First-principles data

| Formula | Space group | Case | Functional | Result |
|---|---|---|---|---|
| (100)-oriented Ta4Mo3 surface | C2/m | 15.2 Å film | DFT-PBEsol | density of states within about 0.2 eV of the Fermi level 0.793 states/eV per atom |
| (010)-oriented YScMn2CSi2 surface | Cm | 9.2 Å film | DFT-PBEsol | density of states within about 0.2 eV of the Fermi level 0.653 states/eV per atom; spin polarisation near the Fermi level 3.80 % |